Compound  Space group  Case  experiment  Functional  Remark  Result
Fe3Pd4Ni  C2/m  -  -  r²SCAN  -  lattice constant a 5.410 Å; lattice parameter b 5.411 Å; unit cell dimension c 7.857 Å
ZnWO4  P2/c  Te substituting for Zn, 1 in 4  -  r²SCAN  -  lattice constant a 4.777 Å; lattice parameter b 5.657 Å; unit cell dimension c 5.094 Å; average nearest-neighbor distance at the 6-coordinate dopant site 2.179 Å; change in average atomic volume 4.608 %
Ti2PtNiCu2Al2  P-4m2  vanadium-for-Ti substitution, site fraction 1/8  -  PBEsol  -  lattice constant a 4.194 Å; unit cell dimension c 6.076 Å; average nearest-neighbor distance at the 14-coordinate dopant site 2.741 Å; change in average atomic volume -0.582 %
FeGa4Al  I4/mcm  -  -  r²SCAN  -  lattice constant a 6.285 Å; unit cell dimension c 9.555 Å; crystal density 6.365 g/cm^3; mean distance to the closest neighbouring atom 2.519 Å; Al–neighbour distance averaged over the 2 closest atoms 2.389 Å
HfTa3C2  P6_3/mmc  -  -  r²SCAN  -  lattice constant a 3.134 Å; unit cell dimension c 20.23 Å
TaMnCo2  Fm-3m  -  -  r²SCAN  -  lattice constant a 5.949 Å; crystal density 11.16 g/cm^3; mean distance to the closest neighbouring atom 2.576 Å; minimum nearest-neighbour distance 2.576 Å
Fe4Co2PtNi  P4/mmm  Ga-for-Pt substitution, site fraction 1/4  -  PBEsol  -  lattice constant a 5.097 Å; unit cell dimension c 3.507 Å; average nearest-neighbor distance at the 12-coordinate dopant site 2.528 Å; change in average atomic volume -1.031 %
CrMnNi6  P4/mmm  -  -  r²SCAN  -  lattice constant a 3.533 Å; unit cell dimension c 7.084 Å
Sr3MnN3  Cmcm  Pt-for-Mn substitution, site fraction 1/4  -  r²SCAN  -  lattice constant a 8.939 Å; lattice parameter b 10.68 Å; unit cell dimension c 5.319 Å; average nearest-neighbor distance at the 3-coordinate dopant site 2.152 Å; change in average atomic volume 1.299 %
CsYMnBr6  P312  K-for-Cs substitution, site fraction 1/6  -  r²SCAN  -  lattice constant a 7.105 Å; unit cell dimension c 8.067 Å; average nearest-neighbor distance at the 6-coordinate dopant site 3.497 Å; change in average atomic volume -1.684 %
In3Zn2Ga10P15  P1  dopants on mutually distant sites  -  r²SCAN  -  lattice constant a 8.725 Å; lattice parameter b 8.785 Å; unit cell dimension c 10.33 Å; shortest Zn···Zn pair distance d_min 5.523 Å
InGaO3 II  -  Y-for-In substitution, site fraction 1/6  -  HSE06  -  lattice constant a 3.344 Å; unit cell dimension c 11.99 Å; average nearest-neighbor distance at the 6-coordinate dopant site 2.270 Å; change in average atomic volume 1.166 %
SiS2  P21/c  In substituting for Si, 25% In  -  r²SCAN+D3(BJ)  -  lattice constant a 6.096 Å; lattice parameter b 7.840 Å; unit cell dimension c 5.907 Å; average nearest-neighbor distance at the 4-coordinate dopant site 2.488 Å; change in average atomic volume 2.878 %
B3 LiCl  -  -  LiCl (rock salt, Fm-3m): density 2.068 g/cm³ (295 K, X-ray density)  HSE06  -  lattice constant a 5.480 Å; crystal density 1.711 g/cm^3; mean distance to the closest neighbouring atom 2.373 Å; minimum nearest-neighbour distance 2.373 Å
ilmenite-type ZnGeO3  -  -  a = 4.957, c = 13.86 Å (ilmenite type, high-pressure phase)  HSE06  -  lattice constant a 4.962 Å; unit cell dimension c 13.90 Å
ordered W0.2Mo0.8Ge2  Fmmm  Bi-for-Ge substitution (next to 5 Ge, 2 Mo and 3 W), site fraction 1/30  -  r²SCAN  -  lattice constant a 4.719 Å; lattice parameter b 8.263 Å; unit cell dimension c 23.57 Å; average nearest-neighbor distance at the 10-coordinate dopant site 2.820 Å; change in average atomic volume 1.859 %
HoTl3  Pm-3m  -  a = 4.667 Å (ordered Cu3Au type)  PBEsol  -  lattice constant a 4.698 Å; crystal density 12.46 g/cm^3; mean distance to the closest neighbouring atom 3.322 Å; minimum nearest-neighbour distance 3.322 Å
Mg2AlTaN4  Pmn2_1  O-for-N substitution (site 3 of 3), site fraction 1/16  -  r²SCAN  -  lattice constant a 6.641 Å; lattice parameter b 5.790 Å; unit cell dimension c 5.135 Å; average nearest-neighbor distance at the 4-coordinate dopant site 2.044 Å; change in average atomic volume 0.082 %
MoRu4Al3  I4/mmm  -  -  r²SCAN  -  lattice constant a 4.257 Å; unit cell dimension c 12.04 Å
Cs2LiMnO4  Cmc2_1  Cl-for-O substitution (site 2 of 3), site fraction 1/16  -  HSE06  -  lattice constant a 6.043 Å; lattice parameter b 12.59 Å; unit cell dimension c 8.421 Å; change in average atomic volume 6.212 %
CaTiGeO5  C2/c  Pb-for-Ge substitution, site fraction 1/4  -  r²SCAN  -  lattice constant a 6.744 Å; lattice parameter b 8.992 Å; unit cell dimension c 7.227 Å; average nearest-neighbor distance at the 4-coordinate dopant site 2.029 Å; change in average atomic volume 3.503 %
CaAgPb2  P4/nmm  -  -  r²SCAN  -  lattice constant a 4.680 Å; unit cell dimension c 9.708 Å; crystal density 8.782 g/cm^3; mean distance to the closest neighbouring atom 3.128 Å; Ag–neighbour distance averaged over the 12 closest atoms 3.173 Å
NbSeI3  C2/c  Cl-for-Se substitution, site fraction 1/8  -  r²SCAN+D3(BJ)  -  lattice constant a 7.169 Å; lattice parameter b 13.98 Å; unit cell dimension c 13.76 Å; average nearest-neighbor distance at the 3-coordinate dopant site 2.621 Å; change in average atomic volume 0.013 %
CaZrTi2O7  C2  N-for-O substitution (site 3 of 4), site fraction 1/21  -  HSE06  -  lattice constant a 6.732 Å; lattice parameter b 9.124 Å; unit cell dimension c 5.155 Å; average nearest-neighbor distance at the 2-coordinate dopant site 2.045 Å; change in average atomic volume 0.877 %
YNpSb2  P4/mmm  Nb-for-Np substitution, site fraction 1/8  -  PBEsol  -  lattice constant a 4.299 Å; unit cell dimension c 6.069 Å; average nearest-neighbor distance at the 6-coordinate dopant site 2.924 Å; change in average atomic volume -1.723 %
L12 Ag3In  -  Y-for-Ag substitution, site fraction 1/24  -  r²SCAN  -  lattice constant a 4.221 Å; average nearest-neighbor distance at the 12-coordinate dopant site 3.073 Å; change in average atomic volume 2.622 %
Zr3Ti4As4  Immm  Ge-for-As substitution (8-fold site), 8.33% Ge doping  -  r²SCAN  -  lattice constant a 3.608 Å; lattice parameter b 7.711 Å; unit cell dimension c 14.12 Å; average nearest-neighbor distance at the 8-coordinate dopant site 2.641 Å; change in average atomic volume 0.267 %
W2MnB2  P4/mbm  Re-for-Mn substitution, site fraction 1/6  -  r²SCAN  not the ground state  lattice constant a 5.827 Å; unit cell dimension c 3.157 Å; average nearest-neighbor distance at the 4-coordinate dopant site 2.349 Å; change in average atomic volume 0.896 %
Mn3B2  P4/mbm  -  -  PBEsol  -  lattice constant a 5.395 Å; unit cell dimension c 2.907 Å; crystal density 7.317 g/cm^3; mean distance to the closest neighbouring atom 2.021 Å; minimum nearest-neighbour distance 1.821 Å
Cs3HSe2O8 phase III  -  K-for-Cs substitution (9-fold site), site fraction 1/6  -  HSE06  -  lattice constant a 11.48 Å; lattice parameter b 6.270 Å; unit cell dimension c 8.869 Å; change in average atomic volume -2.119 %
Cu2TlAlSe4  I-4  Sn-for-Al substitution, site fraction 1/4  -  r²SCAN  -  lattice constant a 5.777 Å; unit cell dimension c 11.60 Å; average nearest-neighbor distance at the 4-coordinate dopant site 2.604 Å; change in average atomic volume 2.526 %
titanite-type CaGe2O5  C2/c  Fe substituting for Ge (6-fold site), 1 in 8  -  HSE06  -  lattice constant a 6.573 Å; lattice parameter b 8.789 Å; unit cell dimension c 6.888 Å; average nearest-neighbor distance at the 6-coordinate dopant site 1.934 Å; change in average atomic volume -0.144 %